First-principles data

| compound | symmetry | case | theory | remark | surface energy [J/m²] |
|---|---|---|---|---|---|
| K2Pd6Si | Fm-3m | (331) surface | r2SCAN | - | 0.76 |
| ZnRhP (112) surface | Pnma, no. 62 | - | r2SCAN | perhaps lowered by a distortion | 0.74 |
| Na₂NH₅ (310) surface | Cm, no. 8 | - | r2SCAN+rVV10 | - | 0.27 |
| Ti₅N₄ (001) surface | I4/m, no. 87 | - | PBEsol | - | 1.63 |
| Ga₂Pd₆B (211) surface | Fm3̄m, no. 225 | - | PBEsol | - | 1.54 |
| SnLa₃CsTe₃ (101) surface | P2₁/m, no. 11 | - | r2SCAN+rVV10 | - | 0.50 |
| RhLa₃C₄ (010) surface | Immm, no. 71 | - | r2SCAN+rVV10 | - | 0.95 |
| PdSrSi (221) surface | P2₁3, no. 198 | - | r2SCAN | - | 1.14 |
| Ta₅Mg₃Si₄N₁₄ (0001) surface | P3m1, no. 156 | - | r2SCAN | - | 0.04 |
| LiSc3S4 | R-3m | (0001) surface | r2SCAN | - | 0.47 |
| Ir₂HfY (111) surface | Fm3̄m, no. 225 | - | r2SCAN | - | 1.55 |
| CrB-type NbB (111) surface | - | - | r2SCAN | - | 3.14 |
| CoBa₃O₅ (100) surface | P4/ncc, no. 130 | - | r2SCAN+rVV10 | - | 0.90 |
| GaCuLi₄Se₄ (001) surface | P2₁/m, no. 11 | - | r2SCAN | - | 0.29 |
| SnPbK₂Cl₆ (001) surface | P2₁/c, no. 14 | - | r2SCAN+rVV10 | - | 0.22 |
| ZnBa₃O₄ (111) surface | Pmm2, no. 25 | - | r2SCAN | - | 0.59 |
| AlPt₈PdCo₄Fe₂ (001) surface | P4/mmm, no. 123 | - | r2SCAN | perhaps lowered by a distortion | 1.80 |
| Ir₄Zr₃ (32̄1̄2) surface | R3̄, no. 148 | - | r2SCAN | - | 1.97 |
| TiMg₄N₄ (011) surface | Cmcm, no. 63 | - | r2SCAN | - | 1.63 |
| HfNbAl2 | I4/mmm | (111) surface | r2SCAN | - | 2.08 |
| Bi₂O₂S (110) surface | Pnnm, no. 58 | - | r2SCAN+rVV10 | - | 0.77 |
| Mg4Te3Se | I-42m | (110) surface | r2SCAN+rVV10 | - | 0.50 |
| Ga₂Ba₃O₆ (001) surface | I4/mmm, no. 139 | - | r2SCAN | - | 0.44 |
| Co3InN | Pm-3m | (310) surface | r2SCAN | - | 1.52 |
| wolframite-type MoMnO₄ (010) surface | P2/c, no. 13 | - | r2SCAN+U | - | 0.48 |
| LiSb₃O₈ (010) surface | P2₁/c, no. 14 | - | r2SCAN | - | 1.48 |
| SnSiO₄ (101) surface | I4₁/amd, no. 141 | - | r2SCAN | - | 1.28 |
| InTlSe₂ (111) surface | C2/c, no. 15 | - | r2SCAN+rVV10 | - | 0.36 |
| DyNbO4 | I41/a | (114) surface | r2SCAN | - | 1.18 |
| Cu₃As (112̄2) surface | P6₃/mmc, no. 194 | - | r2SCAN+rVV10 | - | 1.08 |
| Mo₄Cu₂O₁₃ (102̄) surface | P2/c, no. 13 | - | r2SCAN | may be polar | 0.31 |
| Sn₃In₂₀N₂₄ (213̄0) surface | P31m, no. 157 | - | r2SCAN | - | 1.42 |